When the neutral point defect Si_Ir (site 1 of 3) in Ca₂TaIr₄Si₃ (#115) (30-atom simulation cell) is calculated with TM, the electronic density of states near the Fermi level (within about 0.4 eV) is 0.518 states/eV per atom.